DFT results

Formula, Space group, Case, Functional, Remark, Result
GaAl₂As₃, #8, -, GGA-PBEsol, -, electron effective mass 0.08 m0
V₆Mo, #148, "(112̄0)-oriented surface, 11.1 Å film", vdW-DF-cx, doubtful: it includes the strain energy of another functional's geometry, E_surf 3.2 J m-2
Ba2Ru7O18, P-1, "Ge substituting for O (site 3 of 9), 1 in 18", r2SCAN+rVV10, doubtful: it includes the strain energy of another functional's geometry, substitutional energy 2.6 eV
Hf₆CN₂, #162, -, GGA-PBEsol, without LO-TO splitting, top zone-centre optical mode 606 cm⁻¹
IrCo₂Ni, #187, -, r2SCAN+rVV10, -, total magnetic moment per atom 1.3 Bohr magnetons per atom
NbNiB₂, #62, "aluminum dopant on a nickel site, 25% Al", HSE12s, -, electronic DOS in a window of about ±0.4 eV centered on the Fermi energy 0.206 states/eV per atom
Ba₂NiO₄, #139, -, PBEsol+DMFT, -, maximum long-time d-shell magnetic moment in the paramagnetic phase 0.172 μ_B; highest instantaneous on-site magnetic moment of the d electrons 1.236 μ_B; quasiparticle mass enhancement 1.223
Ti4TaV3C4, R3m, "Mg substituting for Ti (site 2 of 2), 1 in 8", HSE, -, electronic DOS in a window of about ±0.4 eV centered on the Fermi energy 0.490 states/eV per atom
B2 VRu, -, "molybdenum dopant on a ruthenium site, 1 in 16", GGA-PBEsol, -, electronic DOS in a window of about ±0.4 eV centered on the Fermi energy 1.377 states/eV per atom
Mg2Ta4Se3S5, Pm, -, PET-MAD-S 1.6+D3(BJ) (machine-learned potential), -, arithmetic mean of the Voigt and Reuss shear moduli 54.47 GPa; Hill Young's modulus EH 133.9 GPa; maximum phonon frequency at Γ (simulation cell) 401.6 cm⁻¹; mixing energy relative to MgTa₂S₄ and MgTa₂Se₄ in the Pnnm structure 18.84 meV/atom; ν_VRH 0.230; longitudinal sound velocity vl (polycrystalline) 4.584 km s⁻¹
AgNi₂GaF₈, #65, "(100)-oriented surface, 10.0 Å film", HSE, -, total magnetic moment per atom 0.3 Bohr magnetons per atom
Mn2AlO6, -, "(10-10) film, about 8 Å thick (on the ordered crystal's own axes), with Cr for the outermost Mn", r²SCAN, doubtful, electron affinity (EA) 6.5 eV
Ga₂AlAs₃, #9, "(010)-oriented surface, 6.9 Å film", HISS+SOC, -, electron affinity (EA) 3.5 eV
In₆PSb₅, #5, "(100)-oriented surface, 20.4 Å film", GGA-PBEsol, -, E_surf 0.4 J m-2
CaZn₂AlSi, #119, "(100)-oriented surface, 6.0 Å film", r²SCAN, -, E_surf 1.1 J m-2
Ti₅NbC₃N₃, #156, "fluorine dopant on a nitrogen site (site 3 of 3), 1 in 12", r2SCAN+D3(BJ)-ATM, doubtful, substitutional energy -0.8 eV
Au₄In₄Te₇Se, #8, -, GGA-PBEsol, -, E_f -0.2 eV per atom
RbLiCdSe2, I-4m2, -, GGA-PBEsol, -, elastic constant C44 8.77 GPa; ν_VRH 0.270; longitudinal sound velocity vl (polycrystalline) 3.021 km s⁻¹; transverse wave speed cT in a polycrystalline solid 1.696 km s⁻¹; elastic-constant Debye temperature TD 189.3 K
ScRh₄Ga₃, #166, "neutral scandium vacancy, 32-atom cell, from the pure elements", HSE, doubtful: it includes the strain energy of another functional's geometry, defect formation enthalpy ΔHf 3.0 eV
Al₄TeS₃Se₂, #8, -, r²SCAN, -, cell volume per atom 27 Å3/atom
Cd₃Se₂Te, #44, -, MACE-MPA-0 (machine-learned potential), -, cell volume per atom 32 Å3/atom
CoNbGe₂, #129, "(100)-oriented surface, 12.9 Å film", r2SCAN+rVV10, -, electronic DOS in a window of about ±0.2 eV centered on the Fermi energy 0.533 states/eV per atom
HfZrSn2Se8, P-1, -, HSE06+D3(BJ), -, mixing energy relative to HfSnSe₄ and ZrSnSe₄ in the P1̄ structure 0.171 meV/atom
ordered Mg₀.₂Zn₀.₈, #12, "neutral magnesium vacancy, 30-atom cell", r2SCAN+D3(BJ)-ATM, -, electronic DOS in a window of about ±0.4 eV centered on the Fermi energy 0.302 states/eV per atom
PtTeSe₄, -, freestanding sheet, HSEsol, -, electron affinity (EA) 4.6 eV
BaIrGe, #198, "(001)-oriented surface, 6.7 Å film", vdW-DF2, doubtful: it includes the strain energy of another functional's geometry, E_surf 0.7 J m-2
SrMgZnGa₂, #119, -, GGA-PBEsol, -, theoretical band gap Eg 0.0 eV
rhombohedral LaNiO₃, -, "tellurium dopant on a nickel site, 12.5% Te", r²SCAN, -, length of lattice vector a 5.550 angstrom; unit-cell edge length c 13.25 angstrom; average distance from the impurity site to the 6 nearest atoms 1.912 angstrom; atomic volume change ΔΩ/Ω0 4.629 %
AgSbSe, #62, -, HSE, -, theoretical band gap Eg 0.6 eV
Ru4Zn2GaGe, P4/mmm, "Si substituting for Ge, 1 in 4", GGA-PBEsol, -, substitutional energy -0.8 eV
Sc₃AsSe₂, #12, -, HSE, -, elastic-constant Debye temperature TD 395.6 K
LaRhIn2, Cmcm, "(001) surface, 7.9 Å film", HISS, -, work function 3.9 eV